First-principles data

Formula, Symmetry, System, Theory, Remark, Result
uncovered W(110) surface, -, "reaction AlCl3 → AlCl2* + Cl* (dissociative adsorption), 1.13 nm² cell", r²SCAN+rVV10, this method missed its lab check on barriers, "energy barrier measured from the adsorbed state 0.01 eV; TS energy vs. separated reactants -2.71 eV; E_a,rev 0.23 eV"
bilayer of GaSe-type GaInSe2 (Se-In-Ga-Se from the bottom) on SnSe2 in AbC AbbA stacking, -, "sites lettered from the bottom, anions in capitals, strained to a common lattice", rev-vdW-DF2, not checked against measurements, energy of the valence band top measured from the vacuum level above -5.786 eV; conduction band edge E_c relative to the vacuum level on the upper side -5.192 eV
zinc-blende GaAs, F-43m, "Ga on As's site next to interstitial H, charge 0, spin 1/2, about Cs symmetry, nucleus: Ga with 1 H at 1.69 Å and 3 Ga at 2.37 to 2.57 Å, part of the defect and with the most spin", DFT-HSE06, the isotropic part lacks core polarization, principal value of A(⁶⁹Ga) closest to zero 95.9 MHz; ⁶⁹Ga A-tensor eigenvalue of intermediate magnitude -136 MHz; largest-magnitude principal value of the ⁶⁹Ga hyperfine tensor -142 MHz
gaseous IrCp(PF3), -, name: (cyclopentadienyl)(trifluorophosphine)iridium, G0W0@ωB97X-D3(BJ)//ωB97X-D3(BJ), not checked against measurements; a ground state's spin is unsure, "binding energy of occupied level 1, counted from the highest, with levels of like energy grouped 7.3 eV; binding energy of occupied level 2, counted from the highest, with levels of like energy grouped 7.5 eV; binding energy of occupied level 3, counted from the highest, with levels of like energy grouped 8.1 eV; binding energy of occupied level 4, counted from the highest, with levels of like energy grouped 8.6 eV; binding energy of occupied level 5, counted from the highest, with levels of like energy grouped 8.8 eV; binding energy of occupied level 6, counted from the highest, with levels of like energy grouped 9.2 eV"
Si, "Fd-3m, No. 227", "W on Si's site at the 90° Shockley partial, Burgers vector 1/6⟨112⟩, line along ⟨110⟩, glide plane (111), core structure: glide set, with the single-period reconstruction, one defect per 15.4 Å of line", DFT-r2SCAN, not checked against measurements, core-site defect level (0/-1) above bulk E_v 0.44 eV
breaking of the Si–O bond by an aqueous F⁻ ion in a Si(OH)3-OSi(NH2)3 cluster representing silicon oxynitride, -, "3 further explicit waters, etchant at 1 mol/L, associative path", ωB97M-V/SMD//B3LYP-D4, this method missed its lab check, "ΔG(separated reactants → reactant complex) at 25 °C 15.0 kJ/mol; relative Gibbs energy of TS1 (Si-F formation, 25 °C, separated reactants taken as zero) 45.0 kJ/mol; relative Gibbs energy of the intermediate adduct (25 °C, separated reactants taken as zero) 34.1 kJ/mol; Gibbs free energy of TS2 (Si–O bond cleavage) relative to the separated reactants at 25 °C 59.2 kJ/mol; free energy of the product complex with respect to the isolated reactants at 25 °C 31.9 kJ/mol"
bare Ru(0001), -, "band of the skeletal bend at CH bonded to two C and two Ru (mixed with the skeletal bend at CH bonded to two C and Ru; Ru-C stretch of CH bonded to two C and Ru; one mode per cell) at the reacting site after the step RuCp2 → Ru(C5H5)* + C5H5*, 1.0 nm² cell", DFT-PBEsol, such values missed their lab check in r2SCAN+rVV10; the product may have lower forms, vibrational frequency in the harmonic approximation 594 1/cm
Ti2N, P42/mnm, "interstitial P, P takes a site of N and pushes that atom out, under 1 bar of P2, if no compound forms", RPBE on rescaled r²SCAN geometries, "not checked against measurements; the lowest interstitial has a host atom off its site, which may take a high barrier to reach; in the undisturbed crystal it would dissolve less, bind to vacancies more strongly and perhaps move faster", base-10 logarithm of the solid solubility of phosphorus at 100 °C in atoms per matrix atom -5.8; base-10 logarithm of the solid solubility of phosphorus at 400 °C in atoms per matrix atom -5.3; base-10 logarithm of the solid solubility of phosphorus at 800 °C in atoms per matrix atom -5.0
shorted MIM capacitor with a wurtzite Al0.67Sc0.33N(0001) dielectric and Pt(111) electrodes, -, "8 cation planes thick, ordered alloy with zigzag chains of the rarer cation, fcc Pt strained to fit the film, abrupt single-domain model, polarized from bottom to top, with one added H atom in the top electrode, one per 55 Å², neutral cell", RPBE on r²SCAN+rVV10 geometries, not checked against measurements, "ΔE_f(added H), H2 reference at 0 K, uncorrected 0.42 eV"
reaction Ir(cod)(Cp)* + O* → Ir(cod)* + cyclo[CH(O)CHCHCHCH]* on Ir(211), -, "cod: 1,5-cyclooctadiene", r²SCAN+rVV10//rev-vdW-DF2, "the same calculation in rev-vdW-DF2 missed its lab check; an adsorbate's ring lies on the surface, and has nearly left its metal; the saddle is only one stage's, and another may be higher; the barrier may be far too high, as the path may not begin at the reactant's lowest pose; DFT didn't follow the whole path", "E_TS − E_IS, with the reactants adsorbed separately as the initial state 2.86 eV"
Si_Ga substituent at a Ga dangling-bond site with three N back-bonds near the SiO2/polar-Al0.25Ga0.75N interfaces, -, "0.5 Å into the Al0.25Ga0.75N from interface 1, the metal face, (0001), of Al0.25Ga0.75N against SiO2", DFT-HSE06, one site in one model; one charge is only metastable; the defect moves or rebonds away from this site; the carrier is trapped on other atoms nearby; this method missed its lab check, defect transition level (-1/-2) above E_V of Al0.25Ga0.75N 4.03 eV
P on Ni's site in amorphous Ni60Nb40, -, mean over sites, RPBE on r²SCAN geometries, not checked against measurements; a learned potential made the glass; some hops differ from the host atom's; only 2 sites gave a value; sites were chosen for an easy hop of the host's atom, solute–vacancy binding energy for an adjacent Ni vacancy (positive = attraction) 0.17 eV
rhombohedral BaTiO3, R3m, Sb on Ba's site, r²SCAN with HSE06 band edges, the host's gap is unsure, charge-state transition level (+3/+1) referenced to the VBM 0.92 eV; charge-state transition level (+3/+1) under the CBM 3.04 eV
otherwise hydrogen-terminated Si(111) surface, -, "reaction F* + H* → HF(g) (recombinative desorption) at two neighbouring top atoms (Ge-F and Ge-H), 1.15 nm² cell", RPBE//r²SCAN+rVV10, "not checked against measurements; a state with two lone dangling bonds may have a lower, spin-polarized form", "reaction energy ΔE_r to the isolated products 1.76 eV; E_rxn, adsorbed final state, no desorption 1.48 eV; energy needed to release the adsorbed product into the gas phase 0.28 eV"
HfB2 (hafnium boride), "P6/mmm, No. 191", Fe replacing B, PBEsol on r²SCAN geometries, -, local magnetic moment on Fe 0.15 Bohr magnetons
"RuO4* → RuO3* + O* on a RuSi(110) slab (CsCl type, Ru/Si-terminated) with a preadsorbed O coverage of 12.3 nm⁻²", -, 0.97 nm² cell, harmonic transition-state theory on rev-vdW-DF2, "this method missed its lab check on clean surfaces' barriers; the layer has a lower arrangement that the search missed; the barrier may be too high, as the path starts above the reactants' lowest state; the surface itself rearranges; the layer rearranges into a higher form than its reference, and a lower one may exist; the search may have missed a lower arrangement of the layer; may include a further rebuilding of the surface; any barrier to entering the layer is left out; an earlier saddle may be higher; may be too fast, as any rise to the separated fragments isn't counted", "log10 of the reactive sticking probability at 300 °C, assuming no blocking by the layer 0.0"